Calculations on the P_S defect in beta-NaFeO2-type lithium thiogallate with the study of a defect (r²SCAN+rVV10, against HSE06's band edges) yield a defect formation enthalpy at mid-gap EF under the growth conditions most favourable to the defect of 1.35 eV.

Calculations on the H_i defect in tetragonal calcium nitride fluoride (Ca2NF) [I41/amd, no. 141] with the study of a defect (r²SCAN+rVV10, against HSE06's band edges) yield a defect formation enthalpy at mid-gap EF under the growth conditions most favourable to the defect of 0.81 eV and a formation energy of H_i⁺ at the VBM of -0.61 eV.

With the study of a defect (r²SCAN+rVV10, against HSE06's band edges), we obtain for interstitial H in KYSiSe4 [P21] a defect formation enthalpy at mid-gap EF under the growth conditions most favourable to the defect of 1.82 eV and a formation energy of H_i⁺ at the VBM of 0.27 eV.

With the study of a defect (r²SCAN, against HSE06's band edges, with one trapped carrier's self-interaction removed), we obtain for the N_O defect in tetragonal Pt2Na2O3 [P41212, no. 92] a defect formation enthalpy at mid-gap EF under the growth conditions most favourable to the defect of 0.18 eV, an acceptor-related emission peak energy of 1.57 eV and a classical capture barrier height in the configuration coordinate diagram of 1.75 eV.